Within DFT-HSE06, the elpasolite Cs2NaBiF6 (100) surface (NaBiF4-terminated, with Cs2F2 beneath, from the bulk band edges) is found to have an ionisation energy of 6.48 eV.
Within DD-RSH-CAM, a V_Se center in CuBeGaSe3 (Cm, #8) (Wyckoff position 2a (0.49, 0, 0.73)) is found to have a (0/1-) CTL above the VBM of 1.91 eV, a (0/1-) CTL below the CBM of 0.43 eV, a (1-/2-) CTL above the VBM of 2.16 eV and a (1-/2-) CTL below the CBM of 0.18 eV.
Within DFT-r2SCAN, a V_Zr^0 center in Zr2Al4C5 (R-3m, #166) (at the Zr-rich extreme) is found to have a defect formation enthalpy ΔHf of 7.97 eV.
the Ba10Bi4O3 (103) surface (I4/mmm, #139) (BaO-terminated, with Ba beneath) was studied in r2SCAN+rVV10, where its work function Φ equals 2.26 eV.
N migration by the vacancy mechanism in rock-salt YN (Fm-3m) (charge: -3, path: the easiest) was studied in r2SCAN on a learned potential's paths, where its migration barrier Em equals 2.58 eV.
C migration by the interstitial mechanism in AlAs (zinc-blende, charge -2) was studied in DFT-r2SCAN, where its three-dimensional diffusion barrier equals 0.94 eV.
Within DFT-r2SCAN, the YSc2 (20-1) surface (C2/m, #12) (terminated by 2 Sc, with Y beneath) is found to have a work function Φ of 3.70 eV.
The (110) surface of Sr2MnSi2O7 (P-421m) (ending in half a plane of Mn over 2 O, from the bulk band edges) was studied in DFT-HSE06, where its ionisation energy equals 5.29 eV.
Within r2SCAN+rVV10, the C7H7MnN7O (010) surface (Cc, #9) (N-terminated, with H, N (out of CN), H (out of CH2), HN (out of CHN), C (out of CHN), CH (out of CH2), C (out of CN), 2 H, C and N beneath) is found to have an occupied surface-state energy relative to the VBM of 0.37 eV and a scalar surface stress ½ Tr f (positive if tensile) of 0.2 N/m.
Within DFT-r2SCAN, the GdFe4B (10-11) surface (P6/mmm, #191) (terminated by half a layer of Gd, with Fe beneath) is found to have a sphere-integrated magnetic moment of the topmost gadolinium atoms of 7.32 μB and a sphere-integrated magnetic moment of the topmost iron atoms of 3.00 μB.
the Ba2NdMoO6 (100) surface (P-1, #2) (terminated by half a layer of Nd, with O beneath) was studied in r2SCAN+U (remark: The ionisation energy lies outside the usual range, so it may be wrong), where its surface relaxation Δz of the outer Nd atoms (relative to the slab center, outward positive) equals -0.14 angstrom.
A single arsenic impurity atom in Fe2P-type Pd2Si was studied in DFT-r2SCAN (remark: it replaces Si), where its solution energy E_sol at solute saturation equals -0.09 eV and its solute misfit volume equals 4.1 Å³ per solute atom.
Within r2SCAN with HSE06 band edges, Sn2O(SO4) (P-421c, #114) is found to have an n-type Fermi-level limit below the conduction band edge of 2.88 eV.
A B_P center in wurtzite BP was studied in r2SCAN with HSE06 band edges (remark: further charges may be stable), where its number of unpaired spins in charge state -1 equals 1 and its number of unpaired spins in charge state -2 equals 0.00.
Within DFT-r2SCAN, the random-alloy phase of BaZr0.476Ti0.524O3 (Pm-3m, #221) is found to have a ΔEf of -3.49 eV atom⁻¹.
A B_P center in Na3BP2 (P21/c, #14) (Wyck. 4e, frac. coords [0.45, 0.06, 0.73]) was studied in DFT-HSE06, where its (0/1-) CTL above the VBM equals 1.35 eV, its (0/1-) CTL below the CBM equals 1.26 eV, its (1-/2-) CTL above the VBM equals 2.00 eV and its (1-/2-) CTL below the CBM equals 0.61 eV.
Mg on Si's site in Na2MgSi5O12 (P2/c) (site 2f at 0.5 0.85 0.25) was studied in r2SCAN with HSE06 band edges (remark: further charges may be stable), where its number of unpaired spins in charge state -1 equals 1 and its number of unpaired spins in charge state -2 equals 0.00.
Cu2PdF8 (C2/m) was studied in r2SCAN+rVV10, where its single-layer thickness (outermost atoms, center to center) equals 2.47 angstrom, its bulk interlayer spacing equals 3.51 angstrom and its minimum interatomic separation between neighbouring layers equals 2.48 angstrom.
Within r2SCAN+rVV10, the CsTbS2 (10-14) surface (R-3m, #166) (S-terminated, with CsTb beneath, from the bulk band edges) (remark: 4f levels left out) is found to have an ionisation energy of 4.67 eV.
the NaBC6H3F5 (10-2) surface (P21, #4) (F-terminated, with H beneath, from the bulk band edges) was studied in r2SCAN+rVV10, where its electron affinity χ equals 2.25 eV.
Within DFT-r2SCAN, a V_O-N_O pair in hexagonal La2O3 (P-3m1, #164) (remark: N_O–v_O(+7) has rearranged away from the named sites; N_O–v_O(+7) may not be converged; N_O–v_O(+6) has rearranged away from the named sites; N_O–v_O(+6) may not be converged; a level of N_O–v_O may be missing) is found to have a (7+/6+) CTL above the VBM of 0.02 eV.
Cl on O's site in baddeleyite-type TiO2 (P21/c) (site 4e at 0.44 0.18 0.65) was studied in DFT-HSE06 (remark: further charges may be stable), where its (1+/0) CTL above the VBM equals 3.30 eV and its (1+/0) CTL below the CBM equals 0.54 eV.
MgB9N (R-3m, #166) was studied in r2SCAN with HSE06 band edges, where its p-type Fermi-level pinning energy relative to the valence band maximum equals -0.60 eV and its n-type Fermi-level limit below the conduction band edge equals 0.00 eV.
Within DFT-r2SCAN, ZnSc2S4 thiospinel is found to have an E_hull of 3 meV per atom, a cohesive energy of 4.90 eV atom⁻¹ and a ρ_calc of 3.26 g/cm³.